Computed values

Formula  Symmetry  System  experiment  Method  Remark  Result
BiSeSn  P3m1  Pb at the Bi position (next to 3 Bi and 3 Se), 1 in 8  -  r2SCAN+rVV10  -  energy of substitution 0.09 eV
Ga7LaZn5  C2  neutral O interstitial, 26-atom cell  -  HSE12s  -  D(E) averaged from about 0.4 eV below to about 0.4 eV above EF 0.310 states/eV per atom
(10-10) Cu2RhSc3 surface  P-3m1  11.8 Å film  -  optB88-vdW  -  work function 3.55 eV
(010) I5K3Na2 surface  Immm  10.3 Å film  -  DFT-HSE06  -  calculated band gap 4.79 eV
CaCrH6Na  F-43m  neutral vacancy on the Cr sublattice, 36-atom cell  -  DFT-r2SCAN  -  total spin moment per cell 8.001 μ_B; max. atomic spin moment ms 2.747 μ_B
Pd2Te3  -  (10-10) slab, about 11 Å thick, with Se for the outermost Te  -  DFT-PBEsol  -  D(E) averaged from about 0.2 eV below to about 0.2 eV above EF 0.397 states/eV per atom
Ni2Si  Pmmn  -  Ni2Si (Pnma): band gap 0 eV (metallic, no gap)  rev-vdW-DF2  -  calculated band gap 0.00 eV
Ag3CuPd4  C2/m  Cd at the Pd position, 1 in 16  -  DFT-HSE06  -  D(E) averaged from about 0.4 eV below to about 0.4 eV above EF 0.294 states/eV per atom
Ti6IrBi  Pm-3  Co substituting for Ir, 1 in 4  -  DFT-r2SCAN  -  lattice parameter a 5.125 angstrom; doped-site bond distance d_avg, averaged over the 12 nearest neighbours 2.814 angstrom; per-atom volume change ΔV/V0 -0.540 %
Br7Nb3S  P3m1  -  -  HSE06+D3(BJ)  -  calculated band gap 1.64 eV
LaNi3Zn2  P6/mmm  neutral La vacancy, 36-atom cell  -  DFT-HSE06  -  D(E) averaged from about 0.4 eV below to about 0.4 eV above EF 0.335 states/eV per atom
(11-20) BaCaGe2Zn2 surface  P-3m1  4.3 Å film  -  DFT-r2SCAN  doubtful: it includes the strain energy of another functional's geometry  surface energy 0.84 J/m²